Computed values

LaPtSb (F$\bar{4}$3m); r2SCAN; energy of the ZrBeSi-type phase relative to this phase: -39 meV per atom